TiOsTe in F-43m
functional: r²SCAN
lowest Γ-point phonon frequency excluding acoustic modes (imaginary reported as negative): 188.6 1/cm
signed birefringence (nε − nω): 0.000

As4GeHg2Si in I-4
functional: SOGGA
bulk elastic modulus: 67 GPa

CGaHfW in P-3m1
functional: r²SCAN
crystal density: 12.61 g/cm^3
mean nearest-neighbour distance: 2.331 Å
unit-cell edge length a: 3.188 Å
c-axis length: 13.28 Å
avg. NN distance at the W site (3 neighbors): 2.142 Å

Zn4AlGa3O10 in Fmm2
functional: TASK
harmonic average of the effective mass of holes over crystal directions: 2.692 m_e

Al2MoZn in I4/mmm
functional: GGA-PBEsol
mean atomic volume: 14.5 A^3/atom

AuNNb3 in Pm-3m
functional: MACE-MPA-0 (machine-learned potential)
remark: without LO-TO splitting
highest Γ-point phonon frequency: 520 1/cm

Au3In2Sn in R32
functional: PET-OMat-S (machine-learned potential)
enthalpy of formation: -0.13 eV per atom

Zr3AuZn2 in P4/mmm
functional: OFR2
density of states within about 0.2 eV of the Fermi energy: 0.708 states/eV per atom

CSi7 in Pm
functional: optB88-vdW
enthalpy of formation: 0.17 eV per atom

CaCu4In in F-43m, uniaxial ε_[001] = +1.5%, ε⊥ = 0
functional: GGA-PBEsol
density of states within about 0.2 eV of the Fermi energy: 0.480 states/eV per atom
E_strained − E_unstrained: 1.571 meV per atom
σ (uniaxial, tension positive): 2.160 GPa

As3Ga2In2N in Cm
functional: GGA-PBEsol
arithmetic mean of the Voigt and Reuss shear moduli: 35.12 GPa
isotropic Young's modulus in the Voigt–Reuss–Hill (VRH) scheme: 90.81 GPa
maximum phonon frequency at Γ (simulation cell): 552.4 1/cm
ΔH_mix relative to Ga4NAs3 (Cm) and In4NAs3 (Cm): -18.84 meV per atom
Poisson's ratio (Hill): 0.293
empirically estimated Vickers hardness: 5.303 GPa

AuCuNi2 in Cmmm
functional: r²SCAN
mean atomic volume: 12.7 A^3/atom